Ba2Cu3O4Br2 (space group I4/mmm) by r2SCAN → bulk-to-shear modulus ratio 2.25, longitudinal sound velocity 4.21 km/s, shear wave velocity 2.22 km/s, average sound velocity 2.48 km/s, Debye temperature 269 K, amorphous limit of the lattice thermal conductivity 0.64 W/m-K
Sc₃Ni₈Al (space group R3m) by r2SCAN (remark: metallic, and in good metals electrons carry most of the heat) → bulk-to-shear modulus ratio 2.55, longitudinal sound velocity 6.06 km/s, shear wave velocity 3.07 km/s, average sound velocity 3.45 km/s, Debye temperature 436 K, amorphous limit of the lattice thermal conductivity 1.2 W/m-K
Y6Pt13Ga4 (space group Im-3m) by r2SCAN (remark: metallic, and in good metals electrons carry most of the heat) → bulk-to-shear modulus ratio 2.69, longitudinal sound velocity 4.28 km/s, shear wave velocity 2.13 km/s, average sound velocity 2.39 km/s, Debye temperature 269 K, amorphous limit of the lattice thermal conductivity 0.68 W/m-K
Er₃BeCrS₇ (space group P6₃) by r2SCAN → bulk-to-shear modulus ratio 1.34, longitudinal sound velocity 4.57 km/s, shear wave velocity 2.79 km/s, average sound velocity 3.09 km/s, Debye temperature 341 K, amorphous limit of the lattice thermal conductivity 0.78 W/m-K
Co₂AuS₄ (space group Fd3̄m) by r2SCAN (remark: metallic, and in good metals electrons carry most of the heat) → bulk-to-shear modulus ratio 3.26, longitudinal sound velocity 5.15 km/s, shear wave velocity 2.40 km/s, average sound velocity 2.71 km/s, Debye temperature 319 K, amorphous limit of the lattice thermal conductivity 0.87 W/m-K
Ca₂Rh₅AlB₂ (space group P4/mbm) by r2SCAN (remark: metallic, and in good metals electrons carry most of the heat) → bulk-to-shear modulus ratio 2.00, longitudinal sound velocity 5.96 km/s, shear wave velocity 3.27 km/s, average sound velocity 3.64 km/s, Debye temperature 452 K, amorphous limit of the lattice thermal conductivity 1.2 W/m-K
CuSeO₄ (copper selenate) (space group C2/c) by r2SCAN → bulk-to-shear modulus ratio 1.44, longitudinal sound velocity 3.46 km/s, shear wave velocity 2.08 km/s, average sound velocity 2.30 km/s, Debye temperature 282 K, amorphous limit of the lattice thermal conductivity 0.72 W/m-K
CaLaIr₄Si₄ (space group P4/mmm) by r2SCAN (remark: metallic, and in good metals electrons carry most of the heat) → bulk-to-shear modulus ratio 1.49, longitudinal sound velocity 5.33 km/s, shear wave velocity 3.17 km/s, average sound velocity 3.51 km/s, Debye temperature 405 K, amorphous limit of the lattice thermal conductivity 0.98 W/m-K